Computed values

We ran harmonic transition-state theory on rev-vdW-DF2 on the reaction AlH(Cp)* → AlH* + (Cp)* on Al-terminated NiAl(100) (remark: this method missed its lab check on barriers; the barrier may be far too high, as the path may not begin at the reactant's lowest pose; no saddle, as the path falls straight to the products) and found that its log10(k$_{rev}$/s⁻¹) at 300 °C, per site at unit coverages is 2.3.
We ran harmonic transition-state theory on rev-vdW-DF2 on the reaction Mo(C6H6)2* + O* → Mo(cyclo[CCHCHCHCHCH])(C6H6)* + OH* on Mo(110) (remark: this method missed its lab check on barriers; an adsorbate's ring lies on the surface, and has nearly left its metal) and found that its log10(k$_{rev}$/s⁻¹) at 300 °C, per site at unit coverages is -19.8.
We ran harmonic transition-state theory on rev-vdW-DF2 on the reaction CuH* + H* → Cu* + H2* on Al/Cu-terminated η2-CuAl(001) (axes b < c < a) (remark: this method missed its lab check on barriers; the saddle is only one stage's, and another may be higher; DFT didn't follow the whole path) and found that its log10(k$_{rev}$/s⁻¹) at 300 °C, per site at unit coverages is 10.8.
When the reaction Ir(C2H4)2(Cp)* + O* → Ir(cyclo[CCHCHCHCH])(C2H4)2* + OH* on Ir(111) is calculated with harmonic transition-state theory on optB88-vdW//rev-vdW-DF2 (remark: the same calculation in rev-vdW-DF2 missed its lab check on barriers; an adsorbate's ring lies on the surface, and has nearly left its metal; a lower path, on which other bonds change too, may exist), the log10(k$_{rev}$/s⁻¹) at 300 °C, per site at unit coverages is -11.7.
When the elementary step Rh(CH$_{2}$CHCH$_{2}$)(CO)$_{2}$* + H* → Rh(CO)$_{2}$* + CH$_{3}$CHCH$_{2}$* on Rh(111) is calculated with harmonic transition-state theory on RPBE//rev-vdW-DF2 (remark: a ligand is bound by another atom than usual; DFT didn't follow the whole path), the log10(k$_{rev}$/s⁻¹) at 300 °C, per site at unit coverages is 4.1.